DFT-r2SCAN predicts that a Ge-centred dangling bond with Si₂Ge back-bonds near the SiO2/Si0.75Ge0.25(001) interface with Si0.75Ge0.25 at its own relaxed lattice constant (1.4 Å into the Si0.75Ge0.25 from interface 1, total charge 0, reaction: Ge• + H2 → Ge-H + H) (remark: one path at one site in one model; the released atom ends up bonded, not free; the reactants have a lower arrangement; the same calculation in HSE06 missed its lab check) has a forward barrier of 1.27 eV and a reaction energy (final less initial state) of 0.39 eV.
DFT-HSE06 gives a Si dangling bond (backed by two Si and one O) near the interface of SiO2 on Si(001) under 1.5% biaxial tension (0.7 Å into the Si from interface 2, total charge 0, reaction: Si• + H2 → Si-H + H) (remark: one path at one site in one model; the released atom ends up bonded, not free; this method missed its lab check) a forward barrier of 0.52 eV.
HISS predicts that a regular Si-N bond near the interface of nitrided SiO2 on the polar faces of 4H-SiC (0.3 Å into the amorphous SiO2 from interface 1, the Si face, (0001), of 4H-SiC against nitrided SiO2, total charge 0, reaction: Si-N + H2 → Si-H + H-N) (remark: one path at one site in one model; more than one step, with one saddle converged; not checked against measurements) has a forward barrier of 2.08 eV and a reverse barrier of 1.42 eV.